* Pt2Ni3 (space group Pm): DFT-HSE06 mean density of states in a window of roughly ±0.4 eV centred on E_F 0.300 states/eV per atom, spin polarization near E_F -23.10 %, maximum local spin moment 1.280 μB
* CrHfAs2 (space group P-3m1), Sc substituting for Hf, 1 in 8: DFT-PBEsol mean density of states in a window of roughly ±0.4 eV centred on E_F 0.497 states/eV per atom, total spin moment m_s of the cell 0.000 μB, maximum local spin moment 2.566 μB
* body-centered cubic niobium: HISS mean density of states in a window of roughly ±0.4 eV centred on E_F 1.195 states/eV per atom
* TiV2 (space group P6_3/mmc): SOGGA mean density of states in a window of roughly ±0.4 eV centred on E_F 1.904 states/eV per atom
* Ca2GaBi4 (space group I4/mmm): HISS (remark: doubtful) mean density of states in a window of roughly ±0.4 eV centred on E_F 0.346 states/eV per atom
* Y2PtGa8 (space group P4/mmm): HISS mean density of states in a window of roughly ±0.4 eV centred on E_F 0.271 states/eV per atom
* TiWPt2Al4 (space group Pmm2), Zn(Al) (site 2 of 4), 1-in-16 replacement: r2SCAN+SOC mean density of states in a window of roughly ±0.4 eV centred on E_F 0.503 states/eV per atom
* Ca4La2As3O2 (space group I4/mmm): DFT-r2SCAN mean density of states in a window of roughly ±0.4 eV centred on E_F 0.250 states/eV per atom
* A15 Ta3Au: r2SCAN+rVV10 mean density of states in a window of roughly ±0.4 eV centred on E_F 1.069 states/eV per atom
* CaCoCuGe2 (space group I-4m2): BEEF-vdW mean density of states in a window of roughly ±0.4 eV centred on E_F 0.661 states/eV per atom, spin polarization near E_F -15.07 %, maximum local spin moment 0.554 μB
* MgRh3Zn2O8 (space group R-3m): r2SCAN+D3(BJ)+SOC mean density of states in a window of roughly ±0.4 eV centred on E_F 0.451 states/eV per atom
* anti-rutile dititanium nitride: mBEEF mean density of states in a window of roughly ±0.4 eV centred on E_F 0.483 states/eV per atom
* ordered SrSi0.25Ge0.75 (space group Pmm2), As(Ge) (site 3 of 3), 1-in-12 replacement: DFT-HSE06 mean density of states in a window of roughly ±0.4 eV centred on E_F 0.339 states/eV per atom
* Ti3SiO (space group Cmcm): HSEsol mean density of states in a window of roughly ±0.4 eV centred on E_F 0.318 states/eV per atom
* Nb2W4Mo3 (space group P-3m1), neutral Nb-on-Mo antisite (next to 8 W), 36-atom cell: DFT-r2SCAN mean density of states in a window of roughly ±0.4 eV centred on E_F 0.452 states/eV per atom
* TaS2 (space group R-3m), Ge substituting for S (site 1 of 2), 25% Ge: rev-vdW-DF2 mean density of states in a window of roughly ±0.4 eV centred on E_F 0.495 states/eV per atom
* TiWCN (space group P3), vanadium at the titanium position (site 3 of 3), 1-in-9 replacement: DFT-HSE06 mean density of states in a window of roughly ±0.4 eV centred on E_F 0.260 states/eV per atom
* BaCuSi (space group P-6m2), Mn(Cu), 1-in-12 replacement: DFT (LDA) mean density of states in a window of roughly ±0.4 eV centred on E_F 0.716 states/eV per atom, spin polarization near E_F 2.44 %, total spin moment m_s of the cell 4.098 μB, maximum local spin moment 3.537 μB
* Ta5MoN6 (space group P-6), P substituting for N, 16.7% P: DFT-PBEsol mean density of states in a window of roughly ±0.4 eV centred on E_F 0.311 states/eV per atom
* NbMo3 (space group Immm): DFT-HSE06 mean density of states in a window of roughly ±0.4 eV centred on E_F 0.399 states/eV per atom
* CrPd14Ag (space group P4/mmm), B(i)^{×}, 32-atom supercell: DFT-PBEsol mean density of states in a window of roughly ±0.4 eV centred on E_F 1.212 states/eV per atom, spin polarization near E_F 19.52 %, total spin moment m_s of the cell 4.82 μB, maximum local spin moment 2.733 μB
* ordered YPt2In0.5Ga0.5 (space group P-3m1), Zn(Pt) (next to 3 Ga, 4 Pt and 4 Y), 25% Zn-doped: DFT (LDA) mean density of states in a window of roughly ±0.4 eV centred on E_F 0.424 states/eV per atom
* YNi2Zn3 (space group P6/mmm), neutral Y vacancy, 36-atom cell: r2SCAN+rVV10 mean density of states in a window of roughly ±0.4 eV centred on E_F 0.550 states/eV per atom
* La2Cu4AlSn3 (space group C222): r2SCAN+SOC mean density of states in a window of roughly ±0.4 eV centred on E_F 0.374 states/eV per atom
* MoNi5 (space group F-43m), Pb(Mo), 1-in-4 replacement: OFR2 mean density of states in a window of roughly ±0.4 eV centred on E_F 1.134 states/eV per atom
* Sr2Pt4Si3 (space group C2), neutral Pt vacancy (4-fold site), 36-atom cell: SCAN+rVV10 (remark: doubtful: the cells may differ in a second way, such as a distortion that only some of them made, so their differences needn't come from the stated change) mean density of states in a window of roughly ±0.4 eV centred on E_F 0.431 states/eV per atom
* Sr3Pd8Au (space group C2/m), V(Pd)^{×} (6-fold site), 36-atom supercell: GAM mean density of states in a window of roughly ±0.4 eV centred on E_F 0.583 states/eV per atom
* RuPtZnAl (space group F-43m), neutral Al-on-Ru antisite, 32-atom cell: DFT-PBEsol mean density of states in a window of roughly ±0.4 eV centred on E_F 0.262 states/eV per atom
* LaPdGa (space group P-6m2), Pt(Pd), 8.33% Pt-doped: DFT-HSE06 mean density of states in a window of roughly ±0.4 eV centred on E_F 0.608 states/eV per atom
* Ag8Al (space group I4/mmm): LAK mean density of states in a window of roughly ±0.4 eV centred on E_F 0.259 states/eV per atom
* ordered Y2Si0.5Ge0.5Te (space group P2/m), Se(Te) (site 1 of 2), 1-in-8 replacement: DFT (LDA) mean density of states in a window of roughly ±0.4 eV centred on E_F 0.250 states/eV per atom
* ordered Sn0.5Ge0.5 (space group Cm), P(Ge) (site 4 of 4), 1-in-16 replacement: DFT-PBEsol mean density of states in a window of roughly ±0.4 eV centred on E_F 0.233 states/eV per atom